First-principles data

GGA-PBE run on TiVO4 (I-4m2, #119), relaxed from the Pmn2_1 phase (remark: doubtful: it includes the strain energy of another functional's geometry) finished: energy relative to the P-421m phase = 7.55 meV per atom